Computed values

1. fluorinated bixbyite Y2O3(111), with 3.1 F per nm², ligand transfer F* + BCl3 → Cl* + BFCl2, which hands Cl to a top Y atom (originally bonded to 3 O and 3 F), 1.94 nm² cell: r2SCAN+rVV10 r(Cl-Y) at the TS, bond formed 2.83 Å, r(B-F) at the TS, bond formed 1.38 Å, B-Cl separation at the saddle point (bond broken in the reaction) 2.00 Å, F-Y separation at the saddle point (bond broken in the reaction) 4.61 Å, lower bound on the barrier's imaginary frequency along the reaction coordinate at the transition state 45 cm⁻¹